amorphous phase of In-Ga-Zn-O with 1:3:2 cation stoichiometry, O atom (bonded to 1 In, 2 Ga and 1 Zn; to 1 In, 1 Ga and 1 Zn without the defect; 2.65 Å from the defect) at interstitial H (charge -1; as H on metal; nearest metals Zn at 1.7 Å, Zn at 1.7 Å, Ga at 2.6 Å, Ga at 3.0 Å and Zn at 3.6 Å) by LAK on r²SCAN geometries (remark: such values missed their lab check; a learned potential made the glass; usually not the lowest form at this charge) → quadrupole coupling C_Q of ¹⁷O 2.22 MHz